According to GGA-PBE, SrHfTaNbO8 (space group Cm) has an average electron effective mass of 1.40 m0.
At the vdW-DF2 level, a sheet of beta-GaS (space group P63/mmc) (1 layer) shows an average electron effective mass of 0.20 m0.
According to DFT-LDA, ordered Mg0.8Zn0.2O (space group Immm) has an average electron effective mass of 0.33 m0.
According to GGA-PBEsol, ZnMg2CdO4 (space group Amm2) has an average electron effective mass of 0.25 m0.
According to GLLB-SC, a sheet of 2H-WSSe (space group P63mc) (1 layer) has an average electron effective mass of 0.35 m0.
According to GGA-PBEsol, SnMg2GeO6 (space group R3) has an average electron effective mass of 0.27 m0.
According to DFT-LDA, K2NaCsCl4 (space group Amm2) has an average electron effective mass of 0.45 m0.
According to PBEsol+D3, a 2D sheet of ordered In0.5Ga0.5S (space group P-3m1) (1 layer) has an average electron effective mass of 0.21 m0.
According to rev-vdW-DF2, a 2D sheet of GeO (space group P4/nmm) (1 layer) has an average electron effective mass of 0.41 m0.
According to GGA-PBE, Sr2MoRuO6 (space group I4/m) (remark: doubtful) has an average electron effective mass of 0.51 m0.
According to r2SCAN+D3(BJ), BiSbSeTe2 (space group Pm) has an average electron effective mass of 0.17 m0.
According to GGA-PBE, Al4In4P4Sb3As (space group R3m) (remark: doubtful: the gap is so narrow that the bands may be inverted) has an average electron effective mass of 0.05 m0.